Calculated properties

Ga3O6Ti [R3]
functional: DFT (PBEsol)
net spin moment: 0.09 μB per atom

Cr2MoW3(101) surface [P4/mmm], 5.8 Å film
functional: DFT (PBEsol)
net spin moment: 0.32 μB per atom